Simulation summary

With LAK on r2SCAN geometries, we obtain for an O atom (bonded to 1 In, 1 Ga and 1 Zn; to 2 In, 1 Ga and 1 Zn without the defect; 2.96 Å from the defect) at an O vacancy (charge +2; the missing O was bonded to 1 In and 3 Zn; nearest metals Zn at 1.9 Å, Zn at 2.1 Å, In at 2.6 Å, Zn at 2.9 Å and Ga at 3.3 Å) in a-InGaZnO4 (cooling rate 270 K/ps) (remark: such values missed their lab check; a learned potential made the glass; includes a lasting rearrangement of the glass; the sign means little, as η is near 1) a ¹⁷O quadrupolar coupling constant C_Q of -2.10 MHz.